DFT results

| crystal | symmetry | system | theory | theoretical Eg (direct) [eV] | strain-induced change in total energy [meV atom⁻¹] | average in-plane stress (σxx + σyy)/2 (tensile > 0) [GPa] |
|---|---|---|---|---|---|---|
| CuGaSnSe4 | I-4 | +1% biaxial strain in the (001) plane | HSE06 | 1.599 | 0.565 | 0.442 |